DFT results

[HSE06 on r2SCAN geometries] amorphous In-Ga-Zn-O (In:Ga:Zn = 2:2:1), O atom (neighbours Ga at 1.80 Å (which has 4 O), Zn at 1.96 Å (4 O), In at 2.16 Å (6 O); H at 2.27 Å; 2.28 Å from the defect) at interstitial H (charge -1; as H on metal; nearest metals In at 1.8 Å, In at 2.0 Å, Ga at 2.8 Å, In at 3.1 Å and Zn at 3.2 Å) (remark: such values missed their lab check; a learned potential made the glass; usually not the lowest form at this charge): quadrupole coupling C_Q of ¹⁷O = 6.11 MHz, field-gradient asymmetry η = 0.37
[LDA] a bilayer of GaSe-type In2SSe (Se-In-In-S from the bottom) on InSe in AbbA BaaB stacking, sites lettered from the bottom, anions in capitals, strained to a common lattice (remark: not checked against measurements): valence band maximum relative to the vacuum above = -6.068 eV, conduction band minimum relative to the vacuum above = -4.930 eV
[RPBE on rescaled rev-vdW-DF2 geometries] Sn_Al defect in the topmost plane of the Al-terminated (110) surface of Al3Ta (remark: the same calculation in rev-vdW-DF2 missed its lab check on pure metals): substitution energy (Sn taken from solid α-Sn, Al returned to solid Al) = -0.01 eV, segregation energy (from the like site 5.3 Å deep, negative if this site is favored) = -1.21 eV
[r2SCAN-D4//ωB97X-D3(BJ)] cleavage of the TiF–F bond in gas-phase TiF2 (remark: not checked against measurements): bond dissociation energy at 0 K = 6.44 eV
[HISS] monoclinic HfO2 (space group P2_1/c, #14), Zr_Hf-V_O associate, O site with 3 Hf ligands, mean bond length 2.08 Å, net spin moment 0 μB when the charge is +2 and 1 μB when it is +1: mass-weighted displacement ΔQ between the charge states (+2/+1) = 3.23 amu^½ Å, largest displacement of an atom between the charge states (+2/+1) = 0.21 Å
[optB88-vdW//rev-vdW-DF2] Al5W(10-11) surface (space group P6_322, #182), outer planes as cut: W/Al/W/Al at depths of 0.0/0.3/0.6/0.9 Å (remark: not checked against measurements): work function = 4.2 eV
[RPBE//r2SCAN+rVV10] H-covered Ge(111) surface, apart from the reacting sites, reaction Cl* + H* → HCl(g) (recombinative desorption) at two neighbouring top atoms (Ge-Cl and Ge-H), 1.25 nm² surface cell (remark: r2SCAN+rVV10 missed its lab check on barriers; no saddle was found): activation barrier = 1.65 eV
[scalar-relativistic r2SCAN] isolated neutral F–Rb atom pair, lowest electronic state found, unrestricted calculation: net number of unpaired spins (0.45 Å apart) = 0.00, net number of unpaired spins (0.5 Å apart) = 0.00, net number of unpaired spins (0.6 Å apart) = 0.00, net number of unpaired spins (0.7 Å apart) = 0.00, net number of unpaired spins (0.8 Å apart) = 0.00, net number of unpaired spins (0.9 Å apart) = 0.00
[LDA] polar Pca2₁ phase of HfO2 with 6.25 cat.% Sr and compensating vacancies on 3.12% of O sites, single-domain (111) epitaxial film at +2% in-plane biaxial strain, single Hf30Sr2O62 SQS, 1 ∥ long axis, 3 ∥ polarization defined relative to the fluorite phase (remark: not checked against measurements; the polar phase is strongly distorted): elastic constant C44 = 79 GPa, elastic constant C55 = 64 GPa, elastic constant C66 = 70 GPa
[r2SCAN-D4/SMD//B3LYP-D4] rupture of the Ge–H bond in GeH(GeH3)2-H (a cluster representing germanium) on reaction with HF2⁻ in aqueous medium, no further explicit waters, etchant at 1 mol/L, direct path with no adduct (remark: this method missed its lab check; with so few waters the separated reactants lie too high, so the etchant seems too reactive; ωB97M-V's barriers for Ge and SiGe are far above those from measured etch rates): Gibbs energy barrier at 25 °C (largest rise from the reactants or any minimum reached first) = 111.3 kJ/mol, log10 of the Eyring rate per bond in s⁻¹ (25 °C, 1 mol/L of etchant) = -6.7
[LAK ΔSCF on r2SCAN geometries] a-Ga-Zn-O (cation ratio Ga:Zn = 1:2), O atom (of a hydroxyl; neighbours Zn at 1.93 Å (which has 4 O), Zn at 2.01 Å (4 O); H at 0.970 Å; 0.97 Å from the defect) at interstitial H (charge +1; as a hydroxyl; nearest metals Zn at 2.5 Å, Zn at 2.7 Å, Zn at 2.8 Å, Ga at 2.8 Å and Ga at 3.1 Å) (remark: a learned potential made the glass; includes a lasting rearrangement of the glass; without the cell's charged background, about 0.2 eV higher per unit of positive charge): core-level O 1s binding-energy shift (relative to its element's mean in the defect-free film) = 0.73 eV
[rev-vdW-DF2 on r2SCAN+rVV10 geometries] Si36O75H6 model of amorphous SiO2 with a 1:6 OH-to-Si ratio, reaction Si-OH + HCl → Si-Cl + H2O of one molecule with one Si-OH bond, bond with min. ETS among those tested (remark: barely checked against measurements; the glass is a bond-switching model; probably about 0.2 eV too low, to judge by coupled cluster on molecules): activation barrier (from the molecule's lowest state beside the bond) = 0.87 eV
[PBE0-D3(BJ) on r2SCAN+rVV10 geometries] amorphous Si40O40N18C10H14 cell representing SiOCN with 11 at.% H, one HF molecule, at one supercell's bottleneck, with a closest H–N contact of 2.16 Å and its centre 2.16 Å from the nearest atom of the empty host (remark: not checked against measurements; the glass is a bond-switching model; for the intact gas, which may also react with the glass; the gas only turns or shifts at the saddle): barrier to permeation (highest point of the easiest path through the glass, relative to the free gas) = 0.07 eV, barrier to diffusion (highest point of the easiest path through the glass, relative to the lowest site) = 0.77 eV
[PBEsol ΔSCF on r2SCAN geometries] wurtzite BeO, V_Be-V_O associate, charge -2, atom: Be with 3 O at 1.69 to 1.71 Å, 1.5 Å from the defect (remark: such values missed their lab check, which had only other elements): core-level Be 1s binding-energy shift (relative to the perfect crystal) = -1.88 eV
[r2SCAN] La2O3 (space group P-3m1, #164), A-type structure, in shear on (0001) along [-12-10], other stresses relaxed (remark: the structure may change to another form before the highest stress; the indices depend on the axes' setting, which may be turned 180° about c from the usual one): true shear stress (at 24.5% shear strain) = 5.04 GPa, true shear stress (at 28% shear strain) = 5.08 GPa, true shear stress (at 31.5% shear strain) = 5.12 GPa, true shear stress (at 35% shear strain) = 5.24 GPa, true shear stress (at 38.5% shear strain) = 5.39 GPa, true shear stress (at 42% shear strain) = 5.55 GPa
[r2SCAN+rVV10] adsorbed SiH4 on clean RuAl(110), coverage 1.00 per nm², reacted: split into SiH2 (on Ru) and 2 × H (on Ru), 2 Si-H bonds opened (remark: this method missed its lab check): reactive adsorption energy from the gas (negative if exothermic) = -3.26 eV
[B2GP-PLYP-D3(BJ)//ωB97X-D3(BJ)] dissociative attachment of a free electron to an isolated AlF molecule to form Al⁻ and F (remark: not checked against measurements): thermochemical threshold energy at 0 K = 6.59 eV
[RPBE ΔSCF on r2SCAN+rVV10 geometries] p(2×1)-O/Mo(110) (0.5 ML, threefold hollow), F atom (in F3Si; bonded to Si; one of 3 alike) of reacted SiF4 (split into F3Si (on O) and F (on Mo)), surface concentration Γ = 0.89 nm⁻² (remark: its lab check passed, but had no case like this; other products may be lower): core-level F 1s binding energy (from the Fermi level, calibrated to one measured line) = 687.17 eV
[r2SCAN+rVV10 on r2SCAN geometries] Mo interstitial in carbon-doped oxide (SiCOH) with CH3:Si = 2:3, q = +1, cell-to-cell mean (remark: not checked against measurements; the glass is a bond-switching model; a lower path may be missing; a saddle is unconfirmed): barrier to migrate 10 Å from its lowest site = 2.07 eV
[rev-vdW-DF2] SiCl2SiCl3 adsorbed on tetragonal MoSi2(110) with mixed Mo/Si termination: shortest bond from adsorbate Si to surface Mo = 2.48 Å, shortest bond from adsorbate Cl to surface Mo = 2.67 Å, longest Cl-Si bond length within the adsorbate = 2.18 Å, Si-Si bond length within the adsorbate = 2.43 Å
[ωB97M-V//ωB97X-D3(BJ)] gas-phase dissociative ionization e⁻ + Ni(EtCp) → Ni + EtCp⁺ + 2 e⁻ (remark: not checked against measurements; unsure, as CCSD(T) disagrees; a ground state's spin is unsure): thermochemical threshold energy at 0 K = 10.73 eV
[optB88-vdW//rev-vdW-DF2] surface reaction Al(CH3)Cl_ads → Al(CH3)_ads + Cl_ads on Al3Sc(111), Al/Sc termination (remark: this method puts whole depositions too far uphill): reaction energy (each species adsorbed separately) = 0.04 eV
[PBEsol + harmonic transition-state theory on rescaled r2SCAN geometries and vibrations] Ag (space group Fm-3m, #225), interstitial oxygen diffusion (remark: the same calculation in r2SCAN missed its lab check on diffusivities): log10 of the diffusivity in m²/s (100 °C) = -13.0, log10 of the diffusivity in m²/s (400 °C) = -10.0, log10 of the diffusivity in m²/s (800 °C) = -8.6, activation energy of diffusion (Arrhenius slope at 400 °C) = 0.49 eV, log10 of the diffusion prefactor D0 in m²/s (400 °C) = -6.3
[ωB97X-D3(BJ)] gaseous SbCl2I⁻, doublet, anion of: dichloroiodoantimony: Hirshfeld charge on the Sb atom = 0.20 e, least positive Hirshfeld charge on one Cl atom = -0.44 e, most positive Hirshfeld charge on one Cl atom = -0.26 e, Hirshfeld charge on the I atom = -0.50 e, Hirshfeld spin population on the Sb atom = 0.82, lowest Hirshfeld spin population on one Cl atom = 0.06